First-principles data

Ba6RhO [P-31m]; r2SCAN+rVV10; theoretical band gap 0.0 eV